Calculated properties

r2SCAN meta-GGA gives a N interstitial (N_i) in MnFe2Sn3 [Cmmm] an Eb of one added N atom of -1.71 eV, a relaxation volume Ω_rel of an interstitial nitrogen atom of 29.6 Å³ and a difference in total cell magnetic moment (with minus without one interstitial N atom) of 1.99 μ_B. r2SCAN meta-GGA gives the N self-interstitial (N_i) in GaTi3N2 [P63/mmc] an Eb of one added N atom of 0.11 eV, a relaxation volume Ω_rel of an interstitial nitrogen atom of 5.5 Å³ and a difference in total cell magnetic moment (with minus without one interstitial N atom) of 0.00 μ_B.